Simulation summary

compound & space group & method & cohesive energy density (CED) from diffusion quantum Monte Carlo [eV/Å³] \\
\hline
calcite-type AlBO3 & R-3c & derived from r2SCAN and from diffusion Monte Carlo on cohesion (with LDA's fixed nodes) & 0.838 \\
AlSiCN & P3m1 & derived from r2SCAN and from diffusion Monte Carlo on cohesion (with LDA's fixed nodes) & 0.589 \\
Ba$_{2}$SeO$_{5}$ & I4mm & derived from r2SCAN and from diffusion Monte Carlo on cohesion (with LDA's fixed nodes) & 0.267 \\
Mg$_{3}$BO$_{3}$F$_{3}$ & P6$_{3}$/m & derived from r2SCAN and from diffusion Monte Carlo on cohesion (with LDA's fixed nodes) & 0.535 \\
Y$_{2}$O$_{4}$ & C2/m & derived from r2SCAN and from diffusion Monte Carlo on cohesion (with LDA's fixed nodes) & 0.503 \\
Ca3Si8P14 & P21/c & derived from r2SCAN and from diffusion Monte Carlo on cohesion (with LDA's fixed nodes) & 0.196 \\
AlY$_{3}$O$_{6}$ & Cmc2$_{1}$ & derived from r2SCAN and from diffusion Monte Carlo on cohesion (with LDA's fixed nodes) & 0.551 \\
MgZr(BO$_{3}$)$_{2}$ & R$\bar{3}$ & derived from r2SCAN and from diffusion Monte Carlo on cohesion (with LDA's fixed nodes) & 0.681 \\
MgScO$_{4}$B & Pmc2$_{1}$ & derived from r2SCAN and from diffusion Monte Carlo on cohesion (with LDA's fixed nodes) & 0.630 \\